With DFT-r2SCAN, we obtain for a self-trapped electron in Y4Hf3O12 (space group P-1, triclinic) a trapping energy of 0.70 eV, a level below conduction band of 2.11 eV and a distortion energy of 1.41 eV.
Calculations on the (0001) surface of Co3InSnS2 (space group R-3m) (ending in S over Co3Sn, from the bulk band edges) with DFT-HSE06 yield an electron affinity of 5.23 eV.